Calculations on an Au_Si-H_i pair in c-Si (most stable geometry for each charge state) with DFT-HSE06 (remark: the spin is unsure) yield a defect relaxation volume for q = 0 of 6.6 Å3, a min. slope of formation energy vs. (001) biaxial tensile strain across orientational variants of the defect, charge 0 of -108 meV/%, a biaxial strain coefficient of the defect formation energy ((001) plane, tensile positive), highest value over all orientations, charge state 0 of -23 meV/%, a minimum ∂E_form/∂ε over orientations, uniaxial tension along [110] with lateral relaxation, charge state 0 of -91 meV/% and a rate of change of the formation energy with uniaxial-stress tensile strain along [110], q = 0, highest value over orientations of -4 meV/%.
With ωB97M-V/SMD//B3LYP-D4, we obtain for the third activated complex of the reaction in which H3PO4 splits the tantalum–oxygen bond of TaO(OH)2-OTaO(OH)2 (a cluster mimicking Ta2O5) in aqueous solution (6 further explicit waters, etchant at 1 mol/L, a path on which the metal first binds the new group; at this point: H transfer) a Wiberg bond order between the central Ta and the leaving O of 0.34, an IAO atomic charge at the Ta centre of 2.00 e and a q_IAO(leaving O) of -0.74 e.
Calculations on the reaction O-SiMeCl2* + NH3 → O-SiMeCl(NH2)* + HCl (co-reactant's ligand exchange; following O-H* + SiMeCl3 → O-SiMeCl2* + HCl; the grafted Si is bonded to one O of the surface) on SiO2(101) (α-cristobalite, 4.9 single silanols/nm²) (simulation box cross-sectional area: 1.63 nm2) with HSE06-D3(BJ)//r2SCAN+rVV10 (remark: r2SCAN+rVV10 missed its lab check on barriers) yield an E_a (from the adsorbed state) of 0.75 eV, a ΔE‡ relative to separated reactants of 0.03 eV, a reverse energy barrier starting from an intermediate of 0.50 eV and a largest energy rise from any state to any later state along the reaction coordinate, including product desorption of 0.90 eV.
With rev-vdW-DF2, we obtain for niobium interstitial embedded in the layer of an unsupported 2H-MoS2 monolayer a stable defect charge q (E_F = midgap) of 0.00 e.
Calculations on CH3* on Mo(321) at an acac precoverage of 1.8 nm⁻² (1.67 nm² cell, acac: acetylacetonate) with rev-vdW-DF2 (remark: the layer has a lower arrangement that the search missed) yield a Bader charge on the adsorbate (net) of -0.47 e, an adsorbate-induced work function change of -0.02 eV and a highest unscaled harmonic adsorbate frequency ω_max of 2988 cm^-1.
Calculations on Pd_Zr in m-ZrO2 (charge +2, spin 1, about C1 symmetry, nucleus: O with 3 Zr at 2.06 to 2.14 Å, 4.75 Å from the atom with the most spin) with DFT-HSE06 (remark: a lower, rearranged state exists) yield a principal component of A(¹⁷O) with the smallest absolute value of 0.95 MHz, an oxygen-17 hyperfine interaction tensor eigenvalue with the middle absolute value of 1.19 MHz, a principal component of A(¹⁷O) with the largest absolute value of -15.4 MHz and a core-polarisation term of the isotropic ¹⁷O HFCC of 4.65 MHz.
With DD-RSH-CAM + a hydrogenic model with r2SCAN's band mass, we obtain for Si_i in α-Bi2Te3 (remark: a lower state may be missing; spin-orbit coupling matters here, and is left out; this method missed its lab check) a transition level ε(+2/+1) measured from the VBM of 0.70 eV, a transition level ε(+2/+1) measured down from the CBM of 0.00 eV, a transition level ε(+1/0) measured from the VBM of 0.70 eV and a transition level ε(+1/0) measured down from the CBM of 0.00 eV.
With optB88-vdW//rev-vdW-DF2, we obtain for COOH adsorbed on Ru(0001) precovered with 1.9 (MeCp) per nm² (1.59 nm² cell) (remark: the same calculation in rev-vdW-DF2 missed its lab check on clean surfaces) an E_form (ref. H2O(g), CH4(g), H2(g)) of 0.77 eV.
With RPBE, we obtain for interstitial He (He_i) diffusion in Co [P63/mmc] (ferromagnetic, at the highest saddle for diffusion along [001], He next to 6 Co) a vibrational quantum of He for the lower of two modes orthogonal to the reaction coordinate (rigid host) of 39 meV and an upper local-mode energy ħω_⊥ of helium transverse to the path (frozen host) of 39 meV.
With HISS, we obtain for an O-substituted N dangling bond with two Si back-bonds near the Si3N4/polar GaN interfaces (interface 2, GaN (000-1) (N face)/amorphous Si3N4, d = 2.5 Å into the Si3N4) (remark: one site in one model; one charge is only metastable; the same calculation in HSE06 missed its lab check) an ε(-1/-2) − E_VBM, GaN of 4.09 eV.
Calculations on Nb_2 on W(110)-(2×1)-O (0.5 ML, threefold hollow sites) (minimum-energy geometry found, adsorbate–surface reaction allowed) with RPBE (remark: the same calculation in r2SCAN+rVV10 missed its lab check; it reacts with the surface, and a lower structure may well be missing) yield an average adatom–adatom binding energy per atom of the cluster, isolated-adatom reference (positive = attractive) of 1.01 eV, a formation energy per atom with respect to bulk metal of -0.13 eV and a binding energy per atom relative to free atoms (positive = bound) of 6.51 eV.
Calculations on the V_Ta–S complex in TaN [P-6m2] with DFT-r2SCAN (remark: not checked against measurements; the small cell strains the interstitial, raising its energy) yield a log10 of the vacancy-to-host-atom ratio at which half of the sulfur is trapped at 100 °C of -54.5, a log10 of the vacancy-to-host-atom ratio at which half of the sulfur is trapped at 400 °C of -30.6 and a log10 of the vacancy-to-host-atom ratio at which half of the sulfur is trapped at 800 °C of -19.6.
With r2SCAN ΔSCF on HSE06 geometries, we obtain for an O atom (bonded to 3 Al at 1.88 to 1.95 Å and 1 Zn at 2.22 Å; 5.1 Å from the defect's centre; 0.6 Å into the amorphous Al2O3 from the interface) at an O vacancy (charge 0; 1.0 Å into the amorphous InGaZn4O7 from the interface) in a stack of amorphous Al2O3 on amorphous InGaZn4O7 (remark: atoms' shifts narrowly missed their lab check; one small model of the interface; includes a wider rearrangement of the stack; atoms move off their sites) an oxygen 1s binding energy minus its average over the interior of the amorphous Al2O3 lacking the defect of 1.49 eV.
Calculations on an In atom (bonded to 5 O; 3.20 Å from the defect) at an O vacancy with one H 3.7 Å away (charge -1; as H on metal; the missing O was bonded to 1 In, 1 Ga and 2 Zn; the metals nearest to the vacant site are Zn at 1.6 Å, In at 2.0 Å, In at 2.2 Å, Zn at 2.3 Å and Ga at 3.0 Å) in non-crystalline In–Ga–Zn oxide with [In]:[Ga]:[Zn] = 4:2:3 with HSE06 on r2SCAN geometries (remark: such values missed their lab check, which had only other elements; a learned potential made the glass; it may ionize in a larger cell; metals trap two of the electrons, and in HSE06 such forms are almost never as stable as charge +1) yield a ¹¹⁵In nuclear quadrupole coupling constant (C_Q) of 163 MHz.
With r2SCAN-D4/SMD//B3LYP-D4 with 12 explicit outer waters, we obtain for the aqueous equilibrium [Zr(C2H3O2)(OH)(H2O)5]²⁺ + H2O ⇌ [Zr(C2H3O2)(OH)2(H2O)5]⁺ + H⁺ (ligand, in any protonation state: acetate) (remark: the same calculation in ωB97M-V/SMD missed its lab check; the method's mean absolute error on like measurements is 2.6 log units) a pKa value at 25 °C of 1.9.
Calculations on the pre-reaction complex for the gas-phase abstraction reaction IrH(PF3)4 + CH3 → Ir(PF3)4 + CH4 (doublet state) with ωB97M-V//ωB97X-D3(BJ) (remark: not checked against measurements; strong spin-orbit coupling is left out) yield a relative enthalpy at 298 K (vs. separated reactants) of -3.9 kJ/mol.
With DFT-r2SCAN, we obtain for As_Mg in ordered Mg0.5Zn0.5O [Pmc21] (chemically ordered alloy) a Bader charge on As for defect charge state q = +3 of 2.82 e and a Bader charge on As for defect charge state q = +1 of 1.73 e.
With DFT-r2SCAN, we obtain for RuSi [Pm-3m] (under a constant hydrostatic pressure of 8 GPa, in tension along [111], other stresses relaxed, stress and strain counted from the hydrostatic state) (remark: past the first instability in r2SCAN) a Ru-Si bond length (most elongated bond of this type) under a tensile strain of 10% of 2.750 Å, a Ru-Si bond length (most elongated bond of this type) under a tensile strain of 12.5% of 2.813 Å, a Ru-Si bond length (most elongated bond of this type) under a tensile strain of 15% of 2.875 Å, a Ru-Si bond length (most elongated bond of this type) under a tensile strain of 17.5% of 2.938 Å, a Ru-Si bond length (most elongated bond of this type) under a tensile strain of 20% of 3.000 Å and a Ru-Si bond length (most elongated bond of this type) under a tensile strain of 22.5% of 3.063 Å.
With TASK, we obtain for an interstitial H defect in the near-interface region of a HfO2/SiO2/Si0.5Ge0.5(001) stack with the Si0.5Ge0.5 strained to match Si (0.6 Å into the amorphous SiO2 from interface 1, the upper (001) face of Si0.5Ge0.5 against SiO2, bonded to 1 Ge + 1 Si at charge +1, bonded to 1 Si at charge -1) (remark: one site in one model; its rebonding leaves an atom further out short of a bond; its depth differs with its charge; the same calculation in HSE06 missed its lab check) an ε(+1/0) − E_VBM, Si0.5Ge0.5 of 0.30 eV.
Calculations on Cu on Ta's site in ferroelectric LiTaO3 [R3c] with DFT-r2SCAN (remark: the spin is unsure) yield a μ_Cu in the PAW sphere at defect charge state q = +2 of 0.94 Bohr magnetons, a μ_Cu in the PAW sphere at defect charge state q = -2 of 0.99 Bohr magnetons and a μ_Cu in the PAW sphere at defect charge state q = -3 of 0.69 Bohr magnetons.
Calculations on Si_2O≡Si dangling bond near the Si(001)/SiO2 interface (1.2 Å into the Si from interface 1, total charge 0, reaction: Si• + NH3 → Si-NH2 + H) with r2SCAN+rVV10 + transition-state theory with a kT/h prefactor (remark: one path at one site in one model; the bonds that change differ from those named; the released atom ends up bonded, not free; only one step of a longer route, starting from an intermediate; the products have a lower arrangement; not checked against measurements) yield a log10 of the ZPE-corrected reverse rate constant in s⁻¹ at 125 °C of 9.1 and a log10 of the ZPE-corrected reverse rate constant in s⁻¹ at 400 °C of 10.9.
With r2SCAN+rVV10, we obtain for a free-standing (101) film of 6 cation layers cut from tetragonal (P42/nmc) ZrO2 (indexed on a 3.6 × 3.6 × 5.2 Å cell, with 2 H2O taken up on each face, doped with 1 Al for Zr and 1 interstitial H per 45 Å² cell, dopants in the outermost cation layer) (remark: this method missed its lab check; the doped film is only metastable with the dopants in the middle) a segregation energy relative to the film center (negative = favorable) of -1.566 eV per Al.
With r2SCAN on HSE06 geometries, we obtain for vanadium (V, which isn't a vacancy) on Ge's site in diamond-cubic Ge [Fd-3m] (at the measured lattice, charge -1, spin 1, about Td symmetry, nucleus: Ge with 4 Ge at 2.44 to 2.45 Å, 6.19 Å from the atom with the most spin, mean of 12 alike) a spin density integrated over the atom's Voronoi cell of -0.004 electrons.
With ωB97M-V//ωB97X-D3(BJ), we obtain for the gas-phase dissociative ionization e⁻ + MoO(NMe2) → MoO + NMe2⁺ (rearranged) + 2 e⁻ (remark: not checked against measurements) a thermodynamic threshold (T = 0 K) of 9.32 eV.